[PW91] Hf3CoRu2B3 (space group Amm2) (remark: doubtful: the average over energy may be far from the value at the Fermi level itself, and can even change the other way): average DOS within approximately ±0.4 eV of the Fermi level = 0.313 states/eV per atom